DFT results

According to DFT-r2SCAN, interstitial Na in Al3O3N (R-3m) has a M_tot(host cell + one Na atom) − M_tot(host cell) of 0.00 μ_B.